Relaxed structures from a DFT study of AlCl adsorbed on Al-terminated Ni2Al3(10-11)

They can include metastable forms and reference structures, such as a clean host or a free molecule. Learned potentials proposed many of the starting structures, and made any amorphous part.

A slab (Al61ClNi30), relaxed in rev-vdW-DF2 with the first 50 atoms held:
92
Lattice="11.7163 0 0 -5.5533 10.3166 0 0 0 25" pbc="T T F"
Al 5.361 1.13 6
Al 1.908 3.193 6
Al -1.546 5.256 6
Al 6.716 7.32 6
Al 3.262 9.383 6
Al 2.685 0.572 6.107
Al 8.154 1.882 6.054
Al -0.769 2.635 6.107
Al 4.7 3.946 6.054
Al 7.493 4.698 6.107
Al 1.246 6.009 6.054
Al 4.039 6.762 6.107
Al -2.208 8.072 6.054
Al 0.585 8.825 6.107
Al 6.055 10.136 6.054
Ni 9.837 0.777 7.418
Ni 6.383 2.841 7.418
Ni 2.929 4.904 7.418
Ni -0.524 6.967 7.418
Ni -3.978 9.031 7.418
Ni 7.162 0.221 7.528
Ni 3.708 2.284 7.528
Ni 0.254 4.348 7.528
Ni -3.2 6.411 7.528
Ni 5.063 8.474 7.528
Al 2.598 0.427 8.839
Al -0.856 2.49 8.839
Al 7.407 4.553 8.839
Al 3.953 6.617 8.839
Al 0.499 8.68 8.839
Al 5.391 1.179 8.892
Al 8.184 1.932 8.946
Al 1.937 3.243 8.892
Al 4.73 3.995 8.946
Al -1.517 5.306 8.892
Al 1.276 6.059 8.946
Al 6.746 7.369 8.892
Al -2.178 8.122 8.946
Al 3.292 9.433 8.892
Al 6.085 10.185 8.946
Ni 7.074 0.074 10.257
Ni 3.62 2.138 10.257
Ni 0.166 4.201 10.257
Ni -3.287 6.264 10.257
Ni 4.975 8.328 10.257
Ni 0.945 1.582 10.366
Ni 9.207 3.645 10.366
Ni 5.753 5.708 10.366
Ni 2.299 7.771 10.366
Ni -1.155 9.835 10.366
Al 8.1 1.796 11.636
Al 4.65 3.857 11.636
Al 1.184 5.93 11.637
Al 6.015 10.043 11.637
Al 2.61 0.447 11.705
Al -0.847 2.503 11.699
Al 3.96 6.631 11.699
Al -2.269 7.969 11.689
Al 0.512 8.7 11.705
Al 5.412 1.214 11.766
Al 1.959 3.288 11.759
Al 7.439 4.607 11.758
Al -1.495 5.336 11.806
Al 6.762 7.403 11.806
Al 3.321 9.473 11.759
Ni 0.828 1.414 13.183
Ni 9.089 3.452 13.157
Ni 5.64 5.513 13.158
Ni -0.476 7.067 13.226
Ni 2.207 7.589 13.183
Ni -3.913 9.12 13.226
Ni -1.259 9.661 13.198
Ni 9.9 0.844 13.258
Ni 6.42 2.902 13.259
Ni 2.959 4.991 13.258
Al 8.009 1.609 14.415
Al 4.529 3.688 14.415
Al 1.061 5.767 14.417
Al 5.93 9.858 14.417
Al 2.702 0.631 14.469
Al 5.347 1.106 14.471
Al -0.759 2.706 14.451
Al 1.877 3.188 14.453
Al 4.097 6.804 14.451
Al 0.63 8.869 14.469
Al 3.272 9.354 14.453
Al 7.445 4.618 14.593
Al -1.576 5.248 14.556
Al 6.722 7.29 14.557
Al -2.282 7.948 14.593
Al -3.284 6.27 16.331
Cl -3.261 6.301 18.463

A slab (Al61ClNi30), relaxed in rev-vdW-DF2 with the first 50 atoms held:
92
Lattice="11.7163 0 0 -5.5533 10.3166 0 0 0 25" pbc="T T F"
Al 5.361 1.13 6
Al 1.908 3.193 6
Al -1.546 5.256 6
Al 6.716 7.32 6
Al 3.262 9.383 6
Al 2.685 0.572 6.107
Al 8.154 1.882 6.054
Al -0.769 2.635 6.107
Al 4.7 3.946 6.054
Al 7.493 4.698 6.107
Al 1.246 6.009 6.054
Al 4.039 6.762 6.107
Al -2.208 8.072 6.054
Al 0.585 8.825 6.107
Al 6.055 10.136 6.054
Ni 9.837 0.777 7.418
Ni 6.383 2.841 7.418
Ni 2.929 4.904 7.418
Ni -0.524 6.967 7.418
Ni -3.978 9.031 7.418
Ni 7.162 0.221 7.528
Ni 3.708 2.284 7.528
Ni 0.254 4.348 7.528
Ni -3.2 6.411 7.528
Ni 5.063 8.474 7.528
Al 2.598 0.427 8.839
Al -0.856 2.49 8.839
Al 7.407 4.553 8.839
Al 3.953 6.617 8.839
Al 0.499 8.68 8.839
Al 5.391 1.179 8.892
Al 8.184 1.932 8.946
Al 1.937 3.243 8.892
Al 4.73 3.995 8.946
Al -1.517 5.306 8.892
Al 1.276 6.059 8.946
Al 6.746 7.369 8.892
Al -2.178 8.122 8.946
Al 3.292 9.433 8.892
Al 6.085 10.185 8.946
Ni 7.074 0.074 10.257
Ni 3.62 2.138 10.257
Ni 0.166 4.201 10.257
Ni -3.287 6.264 10.257
Ni 4.975 8.328 10.257
Ni 0.945 1.582 10.366
Ni 9.207 3.645 10.366
Ni 5.753 5.708 10.366
Ni 2.299 7.771 10.366
Ni -1.155 9.835 10.366
Al 8.104 1.8 11.648
Al 4.641 3.888 11.641
Al -2.23 7.992 11.641
Al 6.006 10.052 11.648
Al 2.619 0.432 11.706
Al -0.837 2.522 11.731
Al 7.402 4.574 11.706
Al 1.175 5.89 11.68
Al 5.403 1.245 11.763
Al 1.974 3.267 11.759
Al -1.513 5.35 11.758
Al 4.008 6.67 11.765
Al 6.798 7.411 11.763
Al 0.519 8.754 11.765
Al 3.313 9.469 11.778
Ni 2.193 7.593 13.015
Ni 0.842 1.403 13.193
Ni 9.099 3.469 13.193
Ni 2.943 4.991 13.223
Ni -0.454 7.02 13.223
Ni 9.877 0.844 13.264
Ni 6.431 2.957 13.264
Ni 5.616 5.523 13.279
Ni -3.898 9.127 13.264
Ni -1.253 9.626 13.279
Al 2.766 0.741 14.431
Al 8.009 1.639 14.434
Al 1.752 3.296 14.438
Al 4.453 3.598 14.386
Al 7.604 4.851 14.431
Al -1.382 5.168 14.438
Al -2.396 7.689 14.386
Al 5.909 9.892 14.433
Al 5.44 1.065 14.454
Al -0.795 2.592 14.524
Al 6.622 7.359 14.454
Al 3.224 9.32 14.486
Al 3.939 6.724 14.649
Al 0.599 8.718 14.649
Al 1.243 6.003 14.708
Al 2.257 7.701 16.488
Cl 2.467 8.052 18.588

A slab (Al61ClNi30), relaxed in rev-vdW-DF2 with the first 50 atoms held:
92
Lattice="11.7163 0 0 -5.5533 10.3166 0 0 0 25" pbc="T T F"
Al 5.361 1.13 6
Al 1.908 3.193 6
Al -1.546 5.256 6
Al 6.716 7.32 6
Al 3.262 9.383 6
Al 2.685 0.572 6.107
Al 8.154 1.882 6.054
Al -0.769 2.635 6.107
Al 4.7 3.946 6.054
Al 7.493 4.698 6.107
Al 1.246 6.009 6.054
Al 4.039 6.762 6.107
Al -2.208 8.072 6.054
Al 0.585 8.825 6.107
Al 6.055 10.136 6.054
Ni 9.837 0.777 7.418
Ni 6.383 2.841 7.418
Ni 2.929 4.904 7.418
Ni -0.524 6.967 7.418
Ni -3.978 9.031 7.418
Ni 7.162 0.221 7.528
Ni 3.708 2.284 7.528
Ni 0.254 4.348 7.528
Ni -3.2 6.411 7.528
Ni 5.063 8.474 7.528
Al 2.598 0.427 8.839
Al -0.856 2.49 8.839
Al 7.407 4.553 8.839
Al 3.953 6.617 8.839
Al 0.499 8.68 8.839
Al 5.391 1.179 8.892
Al 8.184 1.932 8.946
Al 1.937 3.243 8.892
Al 4.73 3.995 8.946
Al -1.517 5.306 8.892
Al 1.276 6.059 8.946
Al 6.746 7.369 8.892
Al -2.178 8.122 8.946
Al 3.292 9.433 8.892
Al 6.085 10.185 8.946
Ni 7.074 0.074 10.257
Ni 3.62 2.138 10.257
Ni 0.166 4.201 10.257
Ni -3.287 6.264 10.257
Ni 4.975 8.328 10.257
Ni 0.945 1.582 10.366
Ni 9.207 3.645 10.366
Ni 5.753 5.708 10.366
Ni 2.299 7.771 10.366
Ni -1.155 9.835 10.366
Al 8.102 1.793 11.639
Al 4.645 3.869 11.636
Al -2.248 7.987 11.636
Al 6.001 10.047 11.639
Al 2.607 0.443 11.704
Al -0.831 2.532 11.738
Al 7.416 4.569 11.703
Al 1.188 5.91 11.668
Al 3.97 6.637 11.707
Al 0.509 8.705 11.707
Al 5.41 1.222 11.77
Al 1.974 3.274 11.789
Al -1.506 5.353 11.788
Al 6.774 7.406 11.771
Al 3.309 9.461 11.763
Ni 9.862 0.818 13.244
Ni 0.818 1.396 13.181
Ni 9.102 3.445 13.18
Ni 2.981 5.009 13.238
Ni 5.665 5.521 13.189
Ni -0.457 7.062 13.238
Ni 2.189 7.587 13.189
Ni -1.277 9.668 13.19
Ni 6.418 2.929 13.266
Ni -3.916 9.102 13.266
Al 7.971 1.604 14.413
Al 4.499 3.677 14.399
Al -2.349 7.764 14.398
Al 5.897 9.844 14.414
Al 2.703 0.667 14.453
Al 5.33 1.119 14.469
Al 1.826 3.22 14.509
Al 7.569 4.761 14.452
Al -1.482 5.194 14.508
Al 4.084 6.801 14.465
Al 6.72 7.288 14.47
Al 0.599 8.883 14.465
Al 3.239 9.344 14.472
Al -0.846 2.508 14.574
Al 1.161 5.865 14.563
Al 0.115 4.1 16.346
Cl 1.242 6.03 17.023

A slab (Al61ClNi30), relaxed in rev-vdW-DF2 with the first 50 atoms held:
92
Lattice="11.7163 0 0 -5.5533 10.3166 0 0 0 25" pbc="T T F"
Al 5.361 1.13 6
Al 1.908 3.193 6
Al -1.546 5.256 6
Al 6.716 7.32 6
Al 3.262 9.383 6
Al 2.685 0.572 6.107
Al 8.154 1.882 6.054
Al -0.769 2.635 6.107
Al 4.7 3.946 6.054
Al 7.493 4.698 6.107
Al 1.246 6.009 6.054
Al 4.039 6.762 6.107
Al -2.208 8.072 6.054
Al 0.585 8.825 6.107
Al 6.055 10.136 6.054
Ni 9.837 0.777 7.418
Ni 6.383 2.841 7.418
Ni 2.929 4.904 7.418
Ni -0.524 6.967 7.418
Ni -3.978 9.031 7.418
Ni 7.162 0.221 7.528
Ni 3.708 2.284 7.528
Ni 0.254 4.348 7.528
Ni -3.2 6.411 7.528
Ni 5.063 8.474 7.528
Al 2.598 0.427 8.839
Al -0.856 2.49 8.839
Al 7.407 4.553 8.839
Al 3.953 6.617 8.839
Al 0.499 8.68 8.839
Al 5.391 1.179 8.892
Al 8.184 1.932 8.946
Al 1.937 3.243 8.892
Al 4.73 3.995 8.946
Al -1.517 5.306 8.892
Al 1.276 6.059 8.946
Al 6.746 7.369 8.892
Al -2.178 8.122 8.946
Al 3.292 9.433 8.892
Al 6.085 10.185 8.946
Ni 7.074 0.074 10.257
Ni 3.62 2.138 10.257
Ni 0.166 4.201 10.257
Ni -3.287 6.264 10.257
Ni 4.975 8.328 10.257
Ni 0.945 1.582 10.366
Ni 9.207 3.645 10.366
Ni 5.753 5.708 10.366
Ni 2.299 7.771 10.366
Ni -1.155 9.835 10.366
Al 1.209 5.923 11.645
Al -2.254 7.991 11.636
Al 5.992 10.056 11.642
Al 2.61 0.448 11.705
Al 8.085 1.799 11.683
Al -0.844 2.516 11.715
Al 4.655 3.842 11.692
Al 7.429 4.587 11.743
Al 3.975 6.646 11.728
Al 0.516 8.711 11.716
Al 5.419 1.229 11.758
Al 1.956 3.283 11.763
Al -1.479 5.351 11.753
Al 6.768 7.418 11.757
Al 3.317 9.475 11.764
Ni 0.826 1.394 13.168
Ni 9.124 3.472 13.18
Ni 5.645 5.53 13.176
Ni 2.195 7.592 13.195
Ni -1.28 9.641 13.205
Ni 9.85 0.872 13.289
Ni 6.446 2.939 13.289
Ni 2.988 4.965 13.269
Ni -0.45 7.063 13.259
Ni -3.933 9.131 13.262
Al 5.354 1.137 14.428
Al -1.477 5.218 14.438
Al 1.122 5.761 14.43
Al 6.657 7.333 14.444
Al -2.41 7.728 14.384
Al 5.884 9.894 14.418
Al 2.724 0.663 14.454
Al -0.735 2.667 14.478
Al 1.884 3.167 14.455
Al 7.604 4.834 14.526
Al 4.061 6.789 14.501
Al 0.625 8.919 14.472
Al 3.229 9.378 14.456
Al 8.052 1.727 14.607
Al 4.533 3.739 14.618
Al 6.391 3.659 16.451
Cl 7.948 1.908 16.982
